{"compound": "a-InGaZnO₄ (low density, 5.53 g/cc)", "system": "O atom (bonded to 1 In, 1 Ga and 2 Zn at 1.84 to 2.18 Å), defect-free, quenched sample 6", "method": "r2SCAN with semicore states", "remark": "such values missed their lab check; a learned potential made the glass", "NQCC C_Q for ¹⁷O [MHz]": -3.22}